Calculations on AuCu3-type YSn3 (Pm-3m) (-3.6% uniaxial deformation along [111], cell otherwise fixed) with PBEsol (remark: doubtful) yield an electronic DOS in a window of about ±0.2 eV centered on the Fermi energy of 0.470 states/eV per atom.
With PW91, we obtain for Li2NbSbO6 (R3) a theoretical lowest direct bandgap of 2.893 eV.
Calculations on Sn7ZnO8 (Cm) (+2% uniaxial strain along [100]) with LDA yield a theoretical E_g of 0.4 eV.
With optB88-vdW, we obtain for HfS2 (P-3m1) (lattice fixed to that of HfSe2) a C33 of 4.43 GPa and a C44 of 4.00 GPa.